Computed values

## BaTlInAs2 in C2/m, monoclinic
r2SCAN+rVV10 results
electron DOS mass mde: 1.0 m_e
effective density of states for electrons at room temperature: 2.5e+19 per cm³
E_CB2 − E_CB1: 1.02 eV
hole effective mass: 0.45 m_e
hole DOS effective mass: 0.79 m_e
Nv at room temperature: 1.8e+19 per cm³

## BaMgGe in P2_13, cubic
DFT (r2SCAN) results
Bader volume averaged over Ba sites: 32.3 Å3
Bader volume averaged over Mg sites: 10.9 Å3
Bader volume averaged over Ge sites: 52.7 Å3